Tl2VF6 [Fm-3m], neutral Tl(V) defect, 36-atom cell, chemical potentials of the pure elements | r2SCAN+rVV10 (remark: doubtful: the reference from which the result counts may be unsound) | E_f 5.65 eV
Rh3IrGe4 [Pm], neutral V(Ge) defect (site 4 of 4), 32-atom cell, chemical potentials of the pure elements | r2SCAN+SOC (remark: doubtful: it includes the strain energy of another functional's geometry) | E_f 3.13 eV
Mg4NiAu2 [R-3m], neutral Au-on-Mg antisite (7-fold site), 28-atom cell, from the pure elements | DFT (r2SCAN) | E_f 0.61 eV
CdHg7S4Se4 [Pm], neutral S-on-Se antisite (site 1 of 4), 32-atom cell, from the pure elements | DFT-PBEsol | E_f 0.02 eV
In7GaP6As2 [Pm], neutral As-on-P antisite (site 1 of 6), 32-atom cell, from the pure elements | hybrid DFT (HSE06) (remark: doubtful: it includes the strain energy of another functional's geometry) | E_f 0.03 eV
ordered Mg0.5Cd0.5Te [C2/m], neutral Cd(Te) defect (next to 2 Cd and 4 Mg), 48-atom cell, chemical potentials of the pure elements | hybrid DFT (HSE06) (remark: doubtful: it includes the strain energy of another functional's geometry) | E_f 1.58 eV
Sr9In3O2 [P-3m1], neutral V(In) defect (site 1 of 2), 28-atom cell, chemical potentials of the pure elements | DFT (r2SCAN) | E_f 2.08 eV
HfRh6Si4 [P-6m2], neutral V(Si) defect (9-fold site), 33-atom cell, chemical potentials of the pure elements | r2SCAN+SOC | E_f 3.85 eV
Y6ScAlN8 [R-3m], neutral V(Y) defect (site 3 of 3), 48-atom cell, chemical potentials of the pure elements | DFT (r2SCAN) | E_f 8.74 eV
Sr5Pd2Sn [Fmmm], neutral Sn(i) defect, 32-atom cell, chemical potentials of the pure elements | DFT-PBEsol (remark: doubtful: a label or description may not fit the structure that was computed) | E_f -0.28 eV
Ca2Pd3Ag [P6_3/mmc], neutral V(Pd) defect, 36-atom cell, chemical potentials of the pure elements | PET-OMAD-S (machine-learned potential) | E_f 1.77 eV
In4N2PAs [P3m1], neutral In vacancy (next to 3 N), 32-atom cell, from the pure elements | DFT (LDA) (remark: doubtful: it includes the strain energy of another functional's geometry) | E_f 4.14 eV
In5GaTeSe5 [P3m1], neutral V(In) defect (site 1 of 5), 36-atom cell, chemical potentials of the pure elements | rVV10 | E_f 1.73 eV
Fe2PtNi [I4/mmm], neutral V(Fe) defect, 32-atom cell, chemical potentials of the pure elements | SevenNet-l3i5 (machine-learned potential) | E_f 1.13 eV
ordered Zr0.25Ti0.75Au [P4mm], neutral O(i) defect, 32-atom cell, chemical potentials of the pure elements | DFT (r2SCAN) | E_f -4.73 eV
Ca2Ag4ZnAl3 [P-4m2], neutral O(i) defect, 30-atom cell, chemical potentials of the pure elements | DFT (r2SCAN) | E_f -3.79 eV
Ca2RhPt3Si4 [P-4m2], neutral Ca-on-Pt antisite (4-fold site), 40-atom cell, from the pure elements | DFT (LDA) (remark: doubtful: it includes the strain energy of another functional's geometry) | E_f 2.85 eV
Hf2GaC [R-3m], neutral Ga vacancy, 28-atom cell, from the pure elements | PET-OMat-S (machine-learned potential) | E_f 2.18 eV
V2Ru3Ir3 [P-6m2], neutral vanadium antisite on the Ru site, 24-atom cell, chemical potentials of the pure elements | rSCAN (remark: doubtful: it includes the strain energy of another functional's geometry) | E_f -0.75 eV
Sr2AgGe2 [C2/m], neutral V(Ag) defect, 30-atom cell, chemical potentials of the pure elements | hybrid DFT (HSE06) (remark: doubtful: it includes the strain energy of another functional's geometry) | E_f 1.00 eV
ScHf2Fe9 [R-3m], neutral Hf(Fe) defect (site 2 of 3), 36-atom cell, chemical potentials of the pure elements | PET-OMat-S (machine-learned potential) | E_f 0.56 eV
In4Ga4Se7Te [Pm], neutral Ga(In) defect (site 1 of 4), 32-atom cell, chemical potentials of the pure elements | HSE06+D3(BJ) (remark: doubtful: it includes the strain energy of another functional's geometry) | E_f -0.13 eV
SrPt4B [P6/mmm], neutral V(Pt) defect (13-fold site), 36-atom cell, chemical potentials of the pure elements | hybrid DFT (HSE06) (remark: doubtful: it includes the strain energy of another functional's geometry) | E_f 1.92 eV
Sc4AgCu2Al [R-3m], neutral Sc vacancy (8-fold site), 32-atom cell, from the pure elements | DFT-PBEsol | E_f 2.15 eV